Calculations on AsBi16O48Sc15 (space group No. 146) with r2SCANh yield a formation energy from the elements of -2.4 eV/atom.